Computed values

1. CsRbPdC2 (No. 31): r2SCAN+rVV10 volume 27 Å³/atom